Calculated properties

scalar-relativistic ωB97M-V predicts that an isolated pair of neutral Ba and La atoms (lowest electronic state found, head-on collision, by centre-of-mass energy) (remark: not checked against measurements) has a distance of closest approach (at 1 eV) of 2.440 Å, a distance of closest approach (at 3 eV) of 2.260 Å, a distance of closest approach (at 10 eV) of 1.993 Å, a distance of closest approach (at 30 eV) of 1.702 Å, a distance of closest approach (at 100 eV) of 1.359 Å and a distance of closest approach (at 300 eV) of 1.035 Å. scalar-relativistic CCSD(T) predicts that a free pair of neutral technetium and tellurium atoms (b = 0 trajectory on the lowest electronic state found, as a function of relative translational energy) (remark: not checked against measurements) has a distance of closest approach (at 1000 eV) of 0.710 Å and a distance of closest approach (at 3000 eV) of 0.510 Å. scalar-relativistic r²SCAN gives a free pair of neutral antimony and barium atoms (b = 0 trajectory on the lowest electronic state found, as a function of relative translational energy) (remark: not checked against measurements) a distance of closest approach (at 1000 eV) of 0.746 Å and a distance of closest approach (at 3000 eV) of 0.536 Å. scalar-relativistic LDA predicts that an isolated pair of neutral O and Hg atoms (lowest electronic state found, head-on collision, by centre-of-mass energy) (remark: not checked against measurements) has a distance of closest approach (at 1 eV) of 1.533 Å, a distance of closest approach (at 3 eV) of 1.460 Å, a distance of closest approach (at 10 eV) of 1.320 Å, a distance of closest approach (at 30 eV) of 1.145 Å, a distance of closest approach (at 100 eV) of 0.917 Å and a distance of closest approach (at 300 eV) of 0.705 Å. scalar-relativistic r²SCAN gives an isolated pair of neutral Zn and Se atoms (lowest electronic state found, head-on collision, by centre-of-mass energy) (remark: not checked against measurements) a distance of closest approach (at 1000 eV) of 0.581 Å and a distance of closest approach (at 3000 eV) of 0.4045 Å. scalar-relativistic r²SCAN predicts that a free pair of neutral bromine and krypton atoms (b = 0 trajectory on the lowest electronic state found, as a function of relative translational energy) (remark: not checked against measurements) has a distance of closest approach (at 1000 eV) of 0.620 Å and a distance of closest approach (at 3000 eV) of 0.4349 Å. scalar-relativistic Hartree-Fock predicts that an isolated pair of neutral Hg and Tl atoms (lowest electronic state found, head-on collision, by centre-of-mass energy) (remark: not checked against measurements; lacks spin-orbit coupling, which matters here) has a distance of closest approach (at 1 eV) of 2.528 Å, a distance of closest approach (at 3 eV) of 2.228 Å, a distance of closest approach (at 10 eV) of 1.914 Å, a distance of closest approach (at 30 eV) of 1.636 Å and a distance of closest approach (at 100 eV) of 1.340 Å. scalar-relativistic ωB97M-V gives a free pair of neutral neon and lead atoms (b = 0 trajectory on the lowest electronic state found, as a function of relative translational energy) (remark: not checked against measurements; lacks spin-orbit coupling, which matters here) a distance of closest approach (at 1 eV) of 2.104 Å, a distance of closest approach (at 3 eV) of 1.839 Å, a distance of closest approach (at 10 eV) of 1.548 Å, a distance of closest approach (at 30 eV) of 1.291 Å and a distance of closest approach (at 100 eV) of 1.020 Å. scalar-relativistic Hartree-Fock gives a free pair of neutral chromium and molybdenum atoms (b = 0 trajectory on the lowest electronic state found, as a function of relative translational energy) (remark: not checked against measurements) a distance of closest approach (at 3 eV) of 1.944 Å, a distance of closest approach (at 10 eV) of 1.551 Å, a distance of closest approach (at 30 eV) of 1.262 Å, a distance of closest approach (at 100 eV) of 1.004 Å, a distance of closest approach (at 300 eV) of 0.798 Å and a distance of closest approach (at 1000 eV) of 0.590 Å. scalar-relativistic ωB97M-V gives a free pair of neutral aluminum and mercury atoms (b = 0 trajectory on the lowest electronic state found, as a function of relative translational energy) (remark: not checked against measurements) a distance of closest approach (at 1000 eV) of 0.572 Å and a distance of closest approach (at 3000 eV) of 0.3977 Å. scalar-relativistic r²SCAN predicts that a free pair of neutral molybdenum and lead atoms (b = 0 trajectory on the lowest electronic state found, as a function of relative translational energy) (remark: not checked against measurements; lacks spin-orbit coupling, which matters here) has a distance of closest approach (at 1 eV) of 2.137 Å, a distance of closest approach (at 3 eV) of 2.016 Å, a distance of closest approach (at 10 eV) of 1.808 Å, a distance of closest approach (at 30 eV) of 1.567 Å and a distance of closest approach (at 100 eV) of 1.262 Å. scalar-relativistic CCSD(T) predicts that a free pair of neutral cadmium and lanthanum atoms (b = 0 trajectory on the lowest electronic state found, as a function of relative translational energy) (remark: not checked against measurements) has a distance of closest approach (at 3000 eV) of 0.530 Å.